PBEsol ΔSCF on r²SCAN+rVV10 geometries run on pristine anatase TiO₂(101), surface Ti atom (bonded to 5 O, and to F of the adsorbate; 0.8 Å below the adsorbate-free surface's top heavy atom) beside intact adsorbed HF, surface concentration Γ = 0.86 nm⁻² (remark: its lab check passed, but had no case like this; less sure for a transition metal in a compound) finished: XPS chemical shift of Ti 2p3/2 from the substrate component = 0.04 eV
RPBE ΔSCF on r²SCAN+rVV10 geometries run on clean (100)-oriented TiN surface, surface Ti atom (bonded to 5 N, and to I of the adsorbate; 0.1 Å below the adsorbate-free surface's top heavy atom) beside intact adsorbed HI, surface concentration Γ = 0.86 nm⁻² (remark: its lab check passed, but had no case like this; at best metastable, as a reacted form is lower) finished: XPS chemical shift of Ti 2p3/2 from the substrate component = 0.04 eV